Calculated properties

Compound & Space group & Theory & Result \\
\hline
NiLiSbO4 & #74 & HSE06 hybrid DFT & calculated E_gap 3.30 eV \\
Ir8FeNi7La16O48 & #2 & r2SCAN+U & incompressibility 173 GPa \\